{"compound": "Rb2Ni3S4", "space_group": "P63/mmc", "method": "r²SCAN", "formation energy per atom [eV/atom]": -0.9}
{"compound": "Sr₂NiRhGa₄", "space_group": "Amm2, no. 38", "method": "r²SCAN", "absorption cross section per unit volume of a small sphere in water from 400 to 700 nm [μm²/μm³]": 27, "absorption cross section per unit volume of a small sphere in water from 700 to 1350 nm [μm²/μm³]": 5.6}
{"compound": "RbScSe₄", "space_group": "P4/nbm, no. 125", "method": "r2SCAN+rVV10", "per-atom electron population of the occupied Rb(4p) states": 6.0, "VBM-referenced center of mass of the occupied Rb 4p partial DOS [eV]": -11.84, "per-atom electron population of the occupied Sc(3d) states": 1.7, "VBM-referenced center of mass of the occupied Sc 3d partial DOS [eV]": -3.09, "per-atom electron population of the occupied Se(4p) states": 4.5, "VBM-referenced center of mass of the occupied Se 4p partial DOS [eV]": -3.55}
{"compound": "ThCr2Si2-type BaZn₂P₂", "method": "r²SCAN", "formation energy per atom [eV/atom]": -0.8}